DFT results

The recoil ejection of Cl from the surface of Si(111) with an on-top H monolayer (one per top Si) plus an additional 3.5 HCl per nm² (kick along the outward normal to the Cl atom, which has 1 Cl-Si bond to the surface and is outermost, 1.15 nm² cell at 0 K) was studied in r2SCAN (remark: this method missed its lab check on differences between elements' cohesive energies), where its neutral Cl removal energy at frozen geometry equals 4.39 eV. The recoil ejection of F from the surface of amorphous HfO2 with 6.7 OH per nm², then modified (OH replaced by F: 3.3 per nm²) (kick along the outward normal to the F atom, which has 2 F-Hf bonds to the surface and lies 1.93 Å below the highest atom, 1.19 nm² cell at 0 K) was studied in HSE06 on r2SCAN geometries (remark: not checked against measurements; a learned potential made the glass), where its neutral F removal energy at frozen geometry equals 7.39 eV.